| compound | space group | case | theory | remark | surface energy [J/m²] |
|---|---|---|---|---|---|
| B8 magnesium telluride(10-10) slab | - | 18.1 Å thick film | SevenNet-l3i5 (machine-learned potential) | - | 0.29 |
| Rb2PdC2 | P-3m1 | (11-20) surface, 8.0 Å film | GGA-PBE | doubtful: it includes the strain energy of another functional's geometry | 0.38 |